First-principles data

Task: estimate the EAM (force field) result for Au₂Ag₃ [R-3m].
Answer: wavenumber of the lowest-lying optical phonon at the Brillouin zone centre (negative if imaginary) 32.22 1/cm